First-principles data

Crystal & System & Theory & Remark & s-projected atomic spin population (PAW sphere) [electrons] & p-electron spin moment of the atom within its PAW sphere [electrons] \\
\hline
In-Ga-Zn oxide (amorphous, 3:1:1 metal atomic ratio) & O atom (neighbours In at 2.05 Å (which has 5 O), In at 2.11 Å (4 O), In at 2.13 Å (5 O); 3.69 Å from the defect) at an O vacancy holding one H (charge 0; as H on metal; the missing O was bonded to 3 In; nearest metals In at 1.9 Å, In at 2.1 Å, In at 2.5 Å, Zn at 2.6 Å and In at 3.6 Å) & HSE06 on r2SCAN geometries & a learned potential made the glass; this form is never the stable one in HSE06 & 0.003 & 0.045 \\